C$_9$H$_{27}$Ge$_4$ in R$\bar{3}$; r2SCAN+rVV10; average Bader volume of Ge 17.3 Å³; average Bader volume of C 13.1 Å³; average Bader volume of H 7.4 Å³
KLiBaF$_4$ in Cmcm; r²SCAN; average Bader volume of K 18.0 Å³; average Bader volume of Li 2.9 Å³; average Bader volume of Ba 23.2 Å³; average Bader volume of F 15.1 Å³
Rb$_3$BaMg$_2$Cl$_9$ in P$\bar{3}$m1; r2SCAN+rVV10; average Bader volume of Rb 28.9 Å³; average Bader volume of Ba 26.9 Å³; average Bader volume of Mg 5.5 Å³; average Bader volume of Cl 33.4 Å³
Pd2N2F3 in C2/m; r2SCAN+rVV10; average Bader volume of Pd 16.6 Å³; average Bader volume of N 14.2 Å³; average Bader volume of F 14.3 Å³